crystal & space group & system & theory & result \\
\hline
InN$_4$Ti$_3$ & Pm$\bar{3}$m & - & DFT-LDA & density of states within about 0.4 eV of the Fermi level 0.461 states/eV per atom \\
KS$_2$Sb & C2/c & - & DFT (PBEsol) & static dielectric constant 15.5 \\
HfSnO4 & P21/m & - & DFT (PBEsol) & formation energy -2.72 eV per atom \\
tungsten(IV) sulfide & P6$_3$/mmc & freestanding sheet, 4 layers & SevenNet-l3i5+D3(BJ) (machine-learned potential) & cleavage energy 0.56 J/m² \\